Crystal & Symmetry & System & Functional & Remark & Formation energy E$_f$ [eV] \\
\hline
rubidium magnesium antimonide (RbMg$_4$Sb$_3$) & P4/mmm, no. 123 & neutral Sb-site vacancy (4-fold site), 32 atoms per supercell, pure elements as reference & PBEsol+D3(BJ) & doubtful: it includes the strain energy of another functional's geometry & 2.8 \\